{"compound": "ZrFeCo4", "space_group": "F-43m", "method": "PBEsol", "bulk modulus K [GPa]": 203}